{"compound": "4H-SiC", "space_group": "P63mc", "system": "Sn on C's site, 4H polytype, hexagonal (h) C site, neutral", "method": "DFT-HSE06", "remark": "from a small supercell, whose images affect the defect strongly", "distance between Sn and its 3 nearest Si neighbours [Å]": 2.26, "stretching force constant between tin and each of its 3 nearest silicon atoms [eV/Å²]": 19.7, "Sn–Si distance (4th nearest Si atom) [Å]": 2.28, "spring constant along the line from tin to the 4th closest silicon atom [eV/Å²]": 17.8}